Computed values

[DFT (r2SCAN)] Ca5YIn6 (space group Immm): Y 4d orbital occupancy per atom = 2.1, centroid of the occupied Y 4d PDOS (EF = 0) = -2.02 eV, In 5s orbital occupancy per atom = 1.5, centroid of the occupied In 5s PDOS (EF = 0) = -5.41 eV, In 5p orbital occupancy per atom = 2.6, centroid of the occupied In 5p PDOS (EF = 0) = -1.71 eV
[DFT (r2SCAN)] V4AlC2As (space group P-6m2, #187): V 3d orbital occupancy per atom = 3.9, centroid of the occupied V 3d PDOS (EF = 0) = -2.80 eV, Al 3p orbital occupancy per atom = 2.3, centroid of the occupied Al 3p PDOS (EF = 0) = -3.31 eV, C 2p orbital occupancy per atom = 3.3, centroid of the occupied C 2p PDOS (EF = 0) = -4.66 eV
[DFT (r2SCAN)] Sc2WRuC3 (space group Cm, #8): Sc 3d orbital occupancy per atom = 1.8, centroid of the occupied Sc 3d PDOS (EF = 0) = -2.85 eV, W 5d orbital occupancy per atom = 4.7, centroid of the occupied W 5d PDOS (EF = 0) = -3.79 eV, Ru 4d orbital occupancy per atom = 7.0, centroid of the occupied Ru 4d PDOS (EF = 0) = -3.45 eV
[r2SCAN+rVV10] RbNdSnBr6 (space group P312, #149): Rb 4p orbital occupancy per atom = 6.0, centre of gravity of the occupied Rb 4p states with respect to the top of the valence band = -9.86 eV, Nd 5d orbital occupancy per atom = 1.7, Sn 5s orbital occupancy per atom = 2.0, centre of gravity of the occupied Sn 5s states with respect to the top of the valence band = -4.65 eV, Sn 5p orbital occupancy per atom = 1.4
[r2SCAN+rVV10] Rb2TiTeSeS (space group C2/m, #12): Rb 4p orbital occupancy per atom = 6.0, centre of gravity of the occupied Rb 4p states with respect to the top of the valence band = -10.59 eV, Ti 3d orbital occupancy per atom = 2.7, centre of gravity of the occupied Ti 3d states with respect to the top of the valence band = -1.95 eV, Te 5s orbital occupancy per atom = 1.8, centre of gravity of the occupied Te 5s states with respect to the top of the valence band = -9.37 eV
[DFT (r2SCAN)] Nb3TeS (space group P2_1/m, #11): S 3p orbital occupancy per atom = 4.5, centroid of the occupied S 3p PDOS (EF = 0) = -5.32 eV
[r2SCAN+rVV10] Mo3Te4Se2 (space group P3m1, #156): Se 4p orbital occupancy per atom = 4.2, centre of gravity of the occupied Se 4p states with respect to the top of the valence band = -3.68 eV
[DFT (r2SCAN)] Y4In3Ga (space group P4/mmm, #123): Y 4d orbital occupancy per atom = 2.1, centroid of the occupied Y 4d PDOS (EF = 0) = -2.11 eV, In 5s orbital occupancy per atom = 1.2, centroid of the occupied In 5s PDOS (EF = 0) = -5.95 eV, In 5p orbital occupancy per atom = 2.2, centroid of the occupied In 5p PDOS (EF = 0) = -2.29 eV
[r2SCAN+U] InPuO4 (space group Cmmm): Pu 5f orbital occupancy per atom = 4.6, centre of gravity of the occupied Pu 5f states with respect to the top of the valence band = -1.80 eV, O 2p orbital occupancy per atom = 4.7, centre of gravity of the occupied O 2p states with respect to the top of the valence band = -2.56 eV
[DFT (r2SCAN)] La3Pd3Pt (space group Imm2, #44): Pt 5d orbital occupancy per atom = 9.0, centroid of the occupied Pt 5d PDOS (EF = 0) = -3.18 eV
[DFT (r2SCAN)] Nb2VCo9 (space group P4/mmm): Nb 4d orbital occupancy per atom = 4.4, centroid of the occupied Nb 4d PDOS (EF = 0) = -3.38 eV, V 3d orbital occupancy per atom = 3.9, centroid of the occupied V 3d PDOS (EF = 0) = -2.80 eV, Co 3d orbital occupancy per atom = 7.9, centroid of the occupied Co 3d PDOS (EF = 0) = -2.17 eV
[DFT (r2SCAN)] Sc3MgN (space group Pm, #6): Sc 3d orbital occupancy per atom = 1.8, centroid of the occupied Sc 3d PDOS (EF = 0) = -1.58 eV, N 2p orbital occupancy per atom = 4.2, centroid of the occupied N 2p PDOS (EF = 0) = -4.28 eV
[r2SCAN+rVV10] RbNa2BS3 (space group Pmmn, #59): Rb 4p orbital occupancy per atom = 6.0, centre of gravity of the occupied Rb 4p states with respect to the top of the valence band = -10.83 eV, B 2p orbital occupancy per atom = 2.3, S 3p orbital occupancy per atom = 4.9, centre of gravity of the occupied S 3p states with respect to the top of the valence band = -2.11 eV
[DFT (r2SCAN)] La4CoAl (space group P2_1/m, #11): Al 3p orbital occupancy per atom = 2.1, centroid of the occupied Al 3p PDOS (EF = 0) = -1.18 eV
[r2SCAN+U] CsCe(CO3)2 (space group C2/c, #15): C 2p orbital occupancy per atom = 1.4, centre of gravity of the occupied C 2p states with respect to the top of the valence band = -7.83 eV, O 2p orbital occupancy per atom = 4.7, centre of gravity of the occupied O 2p states with respect to the top of the valence band = -4.94 eV
[r2SCAN+rVV10] In2ZrBr2Cl4 (space group C2/m, #12): Cl 3p orbital occupancy per atom = 5.4, centre of gravity of the occupied Cl 3p states with respect to the top of the valence band = -2.72 eV
[DFT (r2SCAN)] YAcW2N6 (space group C2/c, #15): W 5d orbital occupancy per atom = 3.5, centre of gravity of the occupied W 5d states with respect to the top of the valence band = -3.62 eV, N 2p orbital occupancy per atom = 4.0, centre of gravity of the occupied N 2p states with respect to the top of the valence band = -2.33 eV
[DFT (r2SCAN)] La4Rh3Si (space group Pmm2, #25): Si 3p orbital occupancy per atom = 2.9, centroid of the occupied Si 3p PDOS (EF = 0) = -2.23 eV
[DFT (r2SCAN)] TiMnGaC (space group P-3m1, #164): Ga 4p orbital occupancy per atom = 2.3, centroid of the occupied Ga 4p PDOS (EF = 0) = -3.17 eV, C 2p orbital occupancy per atom = 3.4, centroid of the occupied C 2p PDOS (EF = 0) = -4.36 eV
[DFT (r2SCAN)] Ba8InSn2 (space group C2/m, #12): Sn 5s orbital occupancy per atom = 1.7, centroid of the occupied Sn 5s PDOS (EF = 0) = -6.83 eV, Sn 5p orbital occupancy per atom = 4.3, centroid of the occupied Sn 5p PDOS (EF = 0) = -1.50 eV
[r2SCAN+rVV10] GdBr3·6H2O (space group P2/c): H 1s orbital occupancy per atom = 0.4, centre of gravity of the occupied H 1s states with respect to the top of the valence band = -6.77 eV, Br 4p orbital occupancy per atom = 5.6, centre of gravity of the occupied Br 4p states with respect to the top of the valence band = -0.50 eV
[DFT (r2SCAN)] Ba2Sr3In5Sn (space group P-6m2, #187): Ba 5p orbital occupancy per atom = 6.0, centroid of the occupied Ba 5p PDOS (EF = 0) = -14.57 eV, In 5s orbital occupancy per atom = 1.3, centroid of the occupied In 5s PDOS (EF = 0) = -5.41 eV, In 5p orbital occupancy per atom = 2.6, centroid of the occupied In 5p PDOS (EF = 0) = -2.34 eV
[DFT (r2SCAN)] Pd2Pt3Sb2 (space group C2/m, #12): Sb 5p orbital occupancy per atom = 3.1, centroid of the occupied Sb 5p PDOS (EF = 0) = -4.80 eV
[DFT (r2SCAN)] ScNi4Cu8 (space group I4/mmm, #139): Sc 3d orbital occupancy per atom = 1.8, centroid of the occupied Sc 3d PDOS (EF = 0) = -2.70 eV, Ni 3d orbital occupancy per atom = 9.0, centroid of the occupied Ni 3d PDOS (EF = 0) = -1.75 eV, Cu 3d orbital occupancy per atom = 9.8, centroid of the occupied Cu 3d PDOS (EF = 0) = -3.10 eV